Computed values

| Formula | Space group | System | Functional | Vacuum work function [eV] |
|---|---|---|---|---|
| Cu2 Ga1 La2(101) | P4/mbm, no. 127 | 7.0 Å film | DFT-PBEsol | 2.92 |
| Ir4 Sc3 Ti1(110) | P4/mmm, no. 123 | 8.7 Å film | hybrid DFT (HSE06) | 4.27 |
| Zr3NbAl2C2 | P3m1 | (11-20) surface, 8.1 Å film | EV93 | 2.66 |
| gadolinium bismuthide (GdBi) | Fm-3m, no. 225 | (001) slab, 15.7 Å film | DFT (r2SCAN) | 4.02 |
| Ta2Ru3 | I4/mmm | (110) surface, 6.7 Å film | DFT (r2SCAN) | 4.69 |
| Ga1 Ge2 Ni2(100) | Pmmn, no. 59 | 8.0 Å film | r²SCAN+rVV10 | 4.75 |
| B1 C3 Sc3 | - | slab cut parallel to the (110) plane, about 12 Å thick (on the ordered crystal's own axes), with Zr for the outermost Sc | DFT-PBEsol | 3.62 |
| Mg2 P1 Ru2(100) | P4/mbm, no. 127 | 12.0 Å film | DFT (LDA) | 3.82 |